Simulation summary

| Crystal | Symmetry | Method | Remark | net spin moment [μB/atom] |
|---|---|---|---|---|
| monoclinic Mg10Ni5Sc4O21 | #15 | r²SCAN+U | - | 0.0 |
| tetragonal Ta5SeS | #129 | r²SCAN+D4 | - | 0.0 |
| trigonal Zr3FeAl5 | #164 | r²SCAN | - | 0.0 |
| orthorhombic PbSm2ZrO7 | #40 | r²SCAN | 4f moments left out | 0.0 |
| Ag15B16BrO32 | P1 | r²SCANh | - | 0.0 |
| rhombohedral ordered SrTe0.5S0.5 | #166 | r²SCAN+rVV10 | - | 0.0 |
| Ra2BaTe3 | P-3m1 | HSE06 | - | 0.0 |
| PbNdMgTaO6 | R3 | r²SCAN | 4f moments left out | 0.0 |